Task: estimate the r2SCAN+rVV10 result for an isolated Ni adatom on single-layer MoS2.
Answer: shortest distance to an S atom at the most stable adsorption site 2.10 Å, height h at the preferred adsorption site, above the top atom of the clean surface 0.96 Å, Bader charge in the ground-state adsorption site 0.41 e and adatom local spin magnetic moment, magnitude, by Hirshfeld analysis at the energetically most favorable site 0.00 Bohr magnetons